First-principles data

1. LiZnN (F-43m), (110) surface: r2SCAN meta-GGA ionisation energy 3.6 eV
2. Zr3Te8O22 (P-1): r2SCAN meta-GGA volume per atom 16 Å^3/atom
3. Mn16CrNb15 (Fm-3m, No. 225), NM calculation: r2SCAN meta-GGA formation energy 0.1 eV atom⁻¹
4. (010) ordered Mg0.5Zn0.5As2 surface (F222, No. 22): r2SCAN meta-GGA (remark: may be polar) E_surf 1.0 J/m^2